DFT results

## SrNiAu2 in R3m
DFT (PBEsol) results
θD from the mean sound velocity: 181.8 K

## CdHg2Te5Zn2 in No. 119
HSE06 hybrid DFT results
volume: 32.7 Å3/atom

## C6Co3Lu2Sc in No. 5
r2SCAN meta-GGA results
electronic density of states near the Fermi level (within about 0.4 eV): 0.396 states/eV per atom
highest Γ-point phonon frequency of the simulation cell: 1348 cm-1
enthalpy of mixing ΔH_mix from the Amm2 end members ScCoC2 and LuCoC2: 6.258 meV/atom

## D022 MoNi3 in No. 139
MACE-MPA-0 (machine-learned potential) results
VRH shear modulus G: 104.5 GPa
Young's modulus (Voigt–Reuss–Hill average): 275.8 GPa
C11: 340.3 GPa
C12: 212.1 GPa
C13: 200.5 GPa
C33: 382.8 GPa

## In3LaY2 in No. 123
DFT (PBEsol) results
volume: 26.8 Å3/atom

## C4GeHfTi2 in No. 156, with the lattice vectors of HfTi2SiC4
LDA+SOC results
calculated lowest direct bandgap: 0.881 eV

## SiGe3 in R3m
HSE06 hybrid DFT results
calculated band gap Eg: 1.01 eV

## Al5As3P2 in No. 119
PBEsol+D3(BJ) results
orientationally averaged effective hole mass (harmonic average): 0.300 m₀

## Co2SbSiY in No. 107
HSE06 hybrid DFT results
electronic density of states near the Fermi level (within about 0.2 eV): 0.352 states/eV per atom
electron spin polarization in an energy window around EF: -42.32 %
maximum local spin moment: 1.646 Bohr magnetons

## AsCaPd2Si in No. 107
TM results
E_form: -0.81 eV per atom

## KORb in No. 129
SevenNet-l3i5 (machine-learned potential) results
frequency of the lowest Γ-point optical mode (negative values denote imaginary frequencies): -53.99 cm-1

## Mo2VZr2 in No. 166
PET-MAD-S 1.6 (machine-learned potential) results
bulk modulus: 136 GPa

## B8 BeSe
DFT-LDA results
volume: 14.2 Å3/atom

## Hf2N2Se in P63/mmc, +0.75% biaxial strain in the (0001) plane
DFT (PBEsol) results
remark: without LO-TO splitting
top zone-centre optical mode: 630 cm-1

## MoNb7Ti4 in No. 139
SevenNet-l3i5 (machine-learned potential) results
volume: 17.6 Å3/atom

## BePbS2 in No. 26
r2SCAN meta-GGA results
me*: 0.56 m₀

## In2SiZr in No. 139
TPSS results
volume: 20.0 Å3/atom

## Mg2GaPN4 in Pmn21, +1.6% biaxial strain in the (001) plane, other dimensions held
r2SCAN meta-GGA results
static εr: 9.3

## Hf3O8Si in No. 121
DFT (PBEsol) results
static εr: 21.1

## HgMg3O4 in No. 156
DFT (PBEsol) results
remark: doubtful: the gap is so narrow that the bands may be inverted
orientationally averaged effective hole mass (harmonic average): 0.580 m₀

## Rb2Li2ZnCdSe4 in C222, on the lattice of Rb2Li2MgZnSe4
GW (G₀W₀@r²SCAN) results
calculated band gap Eg: 3.26 eV

## Al3Ga2N5 in No. 160
DFT-LDA results
remark: doubtful: it includes the strain energy of another functional's geometry
E_form: -1.38 eV per atom

## Mg4SSe2Te in No. 115
r2SCAN meta-GGA results
frequency of the lowest Γ-point optical mode (negative values denote imaginary frequencies): 54.32 cm-1
κl,avg (300 K): 10.70 W m-1 K-1
lattice thermal conductivity perpendicular to the c axis at 300 K: 12.54 W m-1 K-1
κL along the c axis at 300 K: 7.020 W m-1 K-1
directionally averaged lattice thermal conductivity at 300 K without isotope scattering: 11.32 W m-1 K-1

## WO2F2 in Cmcm
DFT-LDA results
frequency of the lowest Γ-point optical mode (negative values denote imaginary frequencies): 53.97 cm-1

## Cu4Pd in No. 87, uniaxial strain ε = +1.5% along [001]
r2SCAN meta-GGA results
electronic density of states near the Fermi level (within about 0.2 eV): 0.305 states/eV per atom
E(ε) − E(0): 0.687 meV/atom
uniaxial normal stress (compression negative): 1.212 GPa

## Co2PbSc in No. 225
HSE03 results
calculated band gap Eg: 0.00 eV

## AsLa2O2PPd2 in No. 99
AM05 results
electronic density of states near the Fermi level (within about 0.2 eV): 0.387 states/eV per atom

## Pb2CdSnTe4 in P4mm
PET-OMAD-S (machine-learned potential) results
volume: 31.2 Å3/atom

## Ga2At3 in I41/amd
DFT-LDA results
remark: doubtful
electronic density of states near the Fermi level (within about 0.2 eV): 0.151 states/eV per atom

## GeMg4S3Se2 in No. 8
HSE06 hybrid DFT results
E_form: -1.21 eV per atom

## AlNaO6Sn2 in No. 146
SCAN results
calculated band gap Eg: 2.65 eV

## Sc2Se7Si2 in No. 12
HSE06 hybrid DFT results
calculated lowest direct bandgap: 1.804 eV